Q: What does DFT-r2SCAN give for ruthenium monosilicide (RuSi) (Pm-3m) (uniaxial tension along [100] superimposed on a constant hydrostatic pressure of 8 GPa, other stress components relaxed, stress and strain relative to the hydrostatic state) (remark: past the first instability in r2SCAN)?
A: The d_min(Ru–Ru) at peak stress (neighbor pairs of the unstrained lattice) is 2.81 Å, the longest Ru–Ru bond length at peak stress (bonds as defined in the unstrained crystal) is 3.20 Å, the d_min(Si–Si) at peak stress (neighbor pairs of the unstrained lattice) is 2.81 Å, the longest Si–Si bond length at peak stress (bonds as defined in the unstrained crystal) is 3.20 Å, the minimum Ru–Si distance at maximum stress among atoms that are neighbors in the unstrained crystal is 2.55 Å and the d_max(Ru–Si) at peak stress over pairs that are neighbors at zero strain is 2.55 Å.